DFT results

r²SCAN run on Nb4NiGa (P4/mcc, no. 124) finished: plasma energy = 2.45 eV, √⟨v_F²⟩ = 2.21 ×10⁵ m/s, figure of merit ρ0λ = 20.4 ×10⁻¹⁶ Ω m², ωp,min = 2.20 eV, maximum plasma frequency = 2.89 eV, resistivity scaling figure of merit ρλ for the best axis = 15.8 ×10⁻¹⁶ Ω m²
r²SCAN+U run on h-YFeO3 (P63/mmc, no. 194) finished: E_f = -2.83 eV/atom
r²SCAN run on BiMg2AlO6 (R3, no. 146) finished: conduction-band density-of-states effective mass = 0.45 m_0, effective conduction band density of states (300 K) = 7.7e+18 cm^-3, hole effective mass mp* = 4.1 m_0, hole DOS mass mdh = 10 m_0, effective density of states in the valence band at 300 K = 8.3e+20 cm^-3, valence-band separation Ev1 − Ev2 = 0.00 eV
r²SCAN run on La2TiPt4Sn3 (P-4m2) finished: lanthanum electric field gradient (Vzz) = 4.67 ×10²¹ V/m², La-site field-gradient asymmetry parameter = 0.62, magnitude of e²qQ/h at the La site = 23.2 MHz, highest nuclear quadrupole resonance frequency of lanthanum = 4.78 MHz, titanium electric field gradient (Vzz) = 0.72 ×10²¹ V/m², Ti-site field-gradient asymmetry parameter = 0.00